DFT results

With r2SCAN meta-GGA, we obtain for Ge_Ga (site 1 of 2) in monoclinic InGa2As3 in P21 (1 out of 8) (remark: doubtful: it includes the strain energy of another functional's geometry) a substitution energy of 1.43 eV.
Calculations on TiNbCN in I-4m2 with DFT (PBEsol) yield a formation energy of -1.21 eV/atom.
With DFT (PBE), we obtain for V_Na[0] in tetragonal NaBiF2Br2 in P4mm ((001)-oriented, in-plane biaxial strain of +2%, supercell size 24 atoms) a largest spin moment on one atom of 0.129 μB.
Calculations on HfSnO4 in Cmmm with HSE06@PBE yield a calculated band gap of 4.17 eV.
With DFT (PBEsol), we obtain for V_Ga[0] (site 3 of 3) in a sheet of GaTe (36-atom simulation cell, Te-rich chemical potentials) a formation energy of 2.05 eV.
Calculations on Fe_Ga in wurtzite GaN in P63mc (1 out of 24) with MACE-MPA-0 (machine-learned potential) yield a substitution energy of 2.45 eV.
Calculations on the (1 0 0) surface plane of monoclinic CoNiAl2 in P21 (d_slab = 9.2 Å) with MACE-MPA-0 (machine-learned potential) yield a surface energy of 1.92 J/m2.
Calculations on Ge_Al (site 4 of 4) in trigonal Al4Se3S in P3m1 (1 out of 16) with DFT-LDA (remark: doubtful: it includes the strain energy of another functional's geometry) yield a substitution energy of 1.65 eV.
Calculations on SnGe2O6 in C2 with DFT (PBE) yield a transverse speed of sound in a polycrystal of 1.997 km/s and an elastic Debye temperature of 264.1 K.
With DFT (PBE), we obtain for monoclinic HfCl4 in P2/c (remark: doubtful: it includes the strain energy of another functional's geometry) a formation energy of -1.93 eV/atom. As measured, HfCl4 (P2/c) has a formation enthalpy of -239 kcal/mol.
With DFT (PBE), we obtain for a (010) thin film of CoB (ca. 11 Å thick, outermost boron exchanged for carbon) a work function of 4.06 eV.
Calculations on V_Si[0] in willemite-II Si3N4 in I-43d (periodic cell with 28 atoms) with HSE06 hybrid DFT yield a calculated widest gap near the Fermi level of 3.249 eV, a calculated gap between filled and empty levels of 1.324 eV, a net spin moment of the cell of 4 μB and a largest spin moment on one atom of 0.518 μB. When undoped Si3N4 (amorphous) is measured, the band gap is 5.0 eV (298 K).